Simulation summary

- ordered Ge0.75Si0.25 in R-3m, neutral lithium interstitial defect, Ge-rich case, periodic cell with 32 atoms: rev-vdW-DF2 (remark: doubtful: it includes the strain energy of another functional's geometry) energy of formation 0.2 eV
- ZrTi7N4 in Amm2: revPBE density of states within about 0.4 eV of the Fermi energy 0.529 states/eV per atom
- AlInAsSb in R3m, germanium on the arsenic site, 1 out of 7: PBE (remark: doubtful: it includes the strain energy of another functional's geometry) ΔE_sub 0.8 eV
- NaSbTe2 in C2/m: LDA atomic volume 30 Å3/atom
- GeCrTe3 in R-3, isolated sheet, 2L: r2SCAN+rVV10 IP 5.1 eV
- ordered Cs0.5Rb0.5Cl in P4/mmm, selenium on the chlorine site, 1 out of 16: PW91 M_tot per cell 1 μB, largest single-site spin moment (m_max) 0.782 μB
- Ag, slab cut parallel to the (001) plane, ~10 Å thick, outermost Ag replaced by Ir: PBE mean nearest-neighbour distance 2.858 Å, thickness between the outermost atoms 8.015 Å, first-neighbor distance from a substitutional site to the film's host atoms 2.840 Å
- L12 FeNi3 (111), film 8.2 angstroms in thickness: PBE magnetization M 1.2 Bohr magnetons per atom
- Cu4Ni (001) in C2/m, film 10.9 angstroms in thickness: PBE surface energy σ 1.5 J/m²
- BiMg in P-6m2, gold on the bismuth site, 1-in-18 doping, with +1% equibiaxial strain parallel to (0001): PET-OMat-S (machine-learned potential) ΔE_sub -1.0 eV
- GeSiO4 in P21, (001) surface, 7.1 Å film: PBE+D3 calculated lowest direct bandgap 2.850 eV
- BiSb3 (11-20) in R3m, film 8.8 angstroms in thickness: PBE+D3 (remark: doubtful: it includes the strain energy of another functional's geometry) surface energy σ 0.5 J/m²
- ordered Zr0.5Ti0.5Sn in Pmn2_1: r2SCAN+SOC density of states within about 0.4 eV of the Fermi energy 0.494 states/eV per atom
- SnCoO3 in R-3: PBE (remark: doubtful: it includes the strain energy of another functional's geometry) formation energy per atom -1.1 eV atom⁻¹
- CrGeTe2, slab cut parallel to the (10-10) plane, approximately 11 Å thick, indexed in the unit cell of the ordered structure: PBEsol density of states within about 0.2 eV of the Fermi energy 0.353 states/eV per atom, spin polarization near EF 91.48 %, largest single-site spin moment (m_max) 3.598 μB
- BaLi4P2 (110) in I4_1/amd, film 6.6 angstroms in thickness: PBEsol IP 3.3 eV
- CrOCl in Pmmn, isolated sheet, 3L: PBE calculated E_gap 0.9 eV; vs measured: bulk CrOCl (Pmmn): band gap = 2.8 eV (bulk)
- Ni4MgO5 in R-3m, neutral magnesium on the nickel site (site 2 of 2), 40 atoms per supercell: PBEsol mean outward relaxation of the nearest neighbours around the defect 0.010 Å, maximum host-atom displacement 0.022 Å
- Ca3Sr in Pm-3m, (111) surface, 12.9 Å film: LDA electron work function 1.7 eV
- K3SbO4 in P2/c, cesium on the potassium site (site 2 of 3), 1 out of 12: PBEsol a-axis lattice constant 6.529 Å, lattice parameter b 7.598 Å, unit cell dimension c 5.703 Å, average distance from the dopant site to its 6 nearest neighbors 2.852 Å, change in cell volume per atom 3.908 %
- MgCaF4 in P4/mmm, silver on the calcium site, 1 out of 4: PBE (remark: doubtful: it includes the strain energy of another functional's geometry) ΔE_sub 9.0 eV
- WNbS2Se2 in P3m1, antimony on the selenium site (next to 3 Nb), dopant: Sb, 25%: GFN1-xTB (tight binding) density of states within about 0.4 eV of the Fermi energy 0.613 states/eV per atom
- Al2In3AsSb4 (11-20) in R3m, film 4.4 angstroms in thickness: PBEsol surface energy σ 0.4 J/m²
- CrSeTe in P3m1: rev-vdW-DF2 formation energy per atom -0.3 eV atom⁻¹